Crystal & Symmetry & System & Functional & Remark & Result \\
\hline
AgPd2Se3 & P-3m1 & - & r2SCAN & without scattering by electrons & lattice thermal conductivity along a at 300 K by the Boltzmann equation in r2SCAN 1.42 W/(m K); lattice thermal conductivity along b at 300 K by the Boltzmann equation in r2SCAN 1.42 W/(m K); lattice thermal conductivity along c at 300 K by the Boltzmann equation in r2SCAN 0.66 W/(m K); mean lattice thermal conductivity with one isotope of each element at 300 K by the Boltzmann equation in r2SCAN 1.19 W/(m K); lattice thermal conductivity in its best direction at 300 K by the Boltzmann equation in r2SCAN 1.42 W/(m K) \\
Ba3Nb4O12 & Im-3m, #229 & - & r2SCAN, from the optical spectrum & - & plasma energy of the free electrons 3.59 eV \\
Sc3Cu3Zn & Cmcm & - & r2SCAN & - & magnetic moment 0.00 μB/atom \\
Ca4Y2Al7Cr2SiO24 & P1, #1 & - & r2SCAN+U & the magnetic order is undecided & largest atomic moment 1.69 μB; magnetisation 0.08 T; lead of parallel spins over the best other order 1 meV per magnetic atom \\
SmCuIn2 & I4/mmm, #139 & - & PBEsol, harmonic & - & lowest optical phonon at Γ (negative if imaginary) by PBEsol 59 cm⁻¹; highest phonon at Γ without the LO shift by PBEsol 166 cm⁻¹; lowest phonon among the waves that double the cell (negative if imaginary) by PBEsol -5 cm⁻¹; top of the phonon spectrum by PBEsol 169 cm⁻¹ \\
elpasolite Cs2NaTbCl6 & - & - & the Bethe-Salpeter equation for an X-ray absorption spectrum (on r2SCAN's bands) & - & cross-section at the first peak of the Cl K edge by the Bethe-Salpeter equation 0.09 Mb \\
Na2Sr6Ir & Fm-3m & (111) surface & r2SCAN & - & work function 2.65 eV \\
PtN2 & Pa-3 & - & HSE06 & - & calculated least direct gap 2.74 eV \\